DFT results

tetragonal Sc5Sb4S (I4/mmm) | r2SCAN+SOC | density of states within about 0.2 eV of the Fermi level: 0.264 states/eV per atom
monoclinic MnHgSSe (Cm), on the lattice of HgZnSSe | N12 | net magnetic moment: 1.25 μB/atom